Computed values

With HSE06, we obtain for Ga3AlN3P(010) surface (Cm, monoclinic) (6.7 Å thick film) a conduction band minimum below the vacuum level of 3.3 eV.
With PBEsol, we obtain for the (010) surface of Ga2AlP2As (Cm) (3.9 Å film) a conduction band minimum below the vacuum level of 3.8 eV.
With r2SCAN, we obtain for the (001) surface of MgSiO3 (C2/m) (5.6 Å film) a conduction band minimum below the vacuum level of 3.1 eV.
Calculations on a sheet of InGaSeTe (R3m) (1 layer) with optB88-vdW (remark: doubtful) yield a conduction band minimum below the vacuum level of 4.7 eV.